When the reaction O-Mn(EtCp)* + H2O → O-Mn(OH)* + EtCpH (co-reactant's ligand exchange; following O-H* + Mn(EtCp)2 → O-Mn(EtCp)* + EtCpH; the grafted Mn is bonded to one O and one OH of the surface) on α-cristobalite SiO2(101) surface with a single-silanol density of 4.9 nm⁻² (1.63 nm² cell) is calculated with RPBE//r2SCAN+rVV10 (remark: not checked against measurements), the adsorption energy before reaction (negative if bound) is -0.19 eV, the reaction energy (from the separated reactants to the separated products) is -0.37 eV, the reaction energy (from the separated reactants to the adsorbed products, before desorption) is -0.40 eV and the desorption energy of the gaseous product is 0.03 eV.
When the reaction ZnEt2 → ZnEt* + Et* (dissociative adsorption) on bare Ge(100), with buckled dimers (p(2×2)) (1.28 nm² cell) is calculated with HSE06-D3(BJ)//r2SCAN+rVV10 (remark: not checked against measurements), the adsorption energy before reaction (negative if bound) is -0.91 eV, the reaction energy (from the separated reactants to the product) is -2.46 eV and the reaction energy (from the separated reactants to the product, at the best site found) is -2.53 eV.